Simulation summary

HSE06 on r²SCAN geometries predicts that an O atom (bonded to 2 Ga and 1 Zn; to 1 In, 2 Ga and 1 Zn without the defect; 3.09 Å from the defect) at an O vacancy (charge +2; the missing O was bonded to 2 Ga and 1 Zn; nearest metals Zn at 1.9 Å, Ga at 2.1 Å, Ga at 2.7 Å, In at 3.6 Å and Ga at 3.8 Å) in InGaZnO4 (amorphous) (remark: such values missed their lab check; a learned potential made the glass; includes a lasting rearrangement of the glass; the sign means little, as η is near 1) has a ¹⁷O quadrupolar coupling constant C_Q of 4.90 MHz.
HSE06 on r²SCAN geometries predicts that an O atom (bonded to 1 In and 3 Zn; 3.93 Å from the defect) at interstitial H (charge -1; as H on metal; nearest metals In at 1.9 Å, In at 2.1 Å, In at 2.9 Å, In at 3.2 Å and In at 3.7 Å) in amorphous multicomponent oxide with In, Ga and Zn cations in a mole ratio of 3:1:1 (remark: such values missed their lab check; a learned potential made the glass; usually not the lowest form at this charge; includes a lasting rearrangement of the glass) has a ¹⁷O quadrupolar coupling constant C_Q of -3.34 MHz.
HSE06 on r²SCAN geometries predicts that an O atom (neighbours Zn at 1.92 Å (which has 4 O), Zn at 2.08 Å (4 O), In at 2.14 Å (5 O), In at 2.15 Å (5 O); 3.33 Å from the defect) at an O vacancy (charge +2; the missing O was bonded to 3 In and 1 Zn; nearest metals Zn at 2.1 Å, In at 2.2 Å, In at 2.8 Å, In at 2.9 Å and Ga at 3.1 Å) in amorphous multicomponent oxide with In, Ga and Zn cations in a mole ratio of 2:1:1 (remark: such values missed their lab check; a learned potential made the glass; includes a lasting rearrangement of the glass) has a ¹⁷O quadrupolar coupling constant C_Q of 2.18 MHz and an asymmetry parameter of the nuclear quadrupole interaction of 0.69.